Calculations on an O atom (bonded to 3 Ga; 3.27 Å from the defect) at interstitial H (charge -1; as a hydroxyl; nearest metals Ga at 2.4 Å, Ga at 2.4 Å, Ga at 2.5 Å, In at 2.6 Å and Ga at 2.8 Å) in amorphous In-Ga-Zn oxide (In:Ga:Zn = 1:4:1) with HSE06 on r2SCAN geometries (remark: such values missed their lab check; a learned potential made the glass; metals trap two of the electrons, and in HSE06 such forms are almost never as stable as charge +1; includes a lasting rearrangement of the glass) yield a ¹⁷O quadrupolar coupling constant C_Q of 6.62 MHz.
With r²SCAN, we obtain for an O atom (bonded to 2 In and 2 Zn; 3.23 Å from the defect) at an O vacancy (charge +2; the missing O was bonded to 2 In and 2 Zn; nearest metals Zn at 2.1 Å, Zn at 2.5 Å, In at 2.5 Å, Zn at 2.9 Å and In at 2.9 Å) in a-In-Zn-O (cation ratio In:Zn = 1:3) (remark: such values missed their lab check; a learned potential made the glass; includes a lasting rearrangement of the glass) a ¹⁷O quadrupolar coupling constant C_Q of 1.38 MHz and an asymmetry parameter η of the electric field gradient tensor of 0.23.
Calculations on an O atom (of a hydroxyl; neighbours Zn at 2.01 Å (which has 3 O), In at 2.12 Å (5 O), In at 2.62 Å (7 O); H at 0.993 Å; 0.99 Å from the defect) at an O vacancy holding two H (charge +2; as one H on metal and a hydroxyl; the missing O was bonded to 1 In and 3 Zn; nearest metals Zn at 1.9 Å, Zn at 2.0 Å, In at 2.2 Å, Zn at 2.2 Å and Zn at 2.8 Å) in a-In-Zn-O (cation ratio In:Zn = 1:2) with HSE06 on r2SCAN geometries (remark: such values missed their lab check; a learned potential made the glass; the sign means little, as η is near 1) yield a ¹⁷O quadrupolar coupling constant C_Q of 4.81 MHz and an asymmetry parameter η of the electric field gradient tensor of 0.89.
Calculations on an O atom (bonded to 3 In and 1 Ga; 2.41 Å from the defect) at an O vacancy (charge +2; the missing O was bonded to 3 In and 1 Ga; nearest metals Ga at 2.0 Å, In at 2.3 Å, In at 2.7 Å, In at 2.8 Å and In at 3.1 Å) in a-In-Ga-O (cation ratio In:Ga = 3:1) with r²SCAN (remark: such values missed their lab check; a learned potential made the glass) yield a ¹⁷O quadrupolar coupling constant C_Q of 3.05 MHz and an asymmetry parameter η of the electric field gradient tensor of 0.70.